According to PBEsol, Co2PdFe4 [I4mm] (-0.8% biaxial strain in the (110) plane) has a mean atomic volume of 11.5 Å³ per atom.
According to PBEsol, Cs2CuMnI5Cl [Fmm2, orthorhombic] (spiral order, spins rotating in 120° steps) has a net magnetic moment μ of 0.00 Bohr magnetons per atom.